DFT results

HfO<sub>2</sub> [Pca2<sub>1</sub>, No. 29], Si<sub>Hf</sub>–H<sub>i</sub> center; HSE06 hybrid DFT; metastable trap level E<sub>t</sub> − E<sub>v</sub> (0/+): 4.91 eV; metastable trap depth E<sub>c</sub> − E<sub>t</sub> (0/+): 1.18 eV; metastable trap level E<sub>t</sub> − E<sub>v</sub> (-/0): 2.44 eV; metastable trap depth E<sub>c</sub> − E<sub>t</sub> (-/0): 3.65 eV
β-Si<sub>3</sub>N<sub>4</sub>, C<sub>N</sub>–Si<sub>N</sub> center; HSE06 hybrid DFT; metastable trap level E<sub>t</sub> − E<sub>v</sub> (0/+): 0.83 eV; metastable trap depth E<sub>c</sub> − E<sub>t</sub> (0/+): 4.95 eV; metastable trap level E<sub>t</sub> − E<sub>v</sub> (-/0): 5.49 eV; metastable trap depth E<sub>c</sub> − E<sub>t</sub> (-/0): 0.28 eV; metastable trap level E<sub>t</sub> − E<sub>v</sub> (2-/-): 3.62 eV; metastable trap depth E<sub>c</sub> − E<sub>t</sub> (2-/-): 2.15 eV
monoclinic ZrO2 [P21/c], Mg on Zr's site next to Nb on Zr's site; r2SCAN meta-GGA (remark: the host may rearrange around Mg_Zr–Nb_Zr(+1)); metastable trap level E<sub>t</sub> − E<sub>v</sub> (0/+): 0.53 eV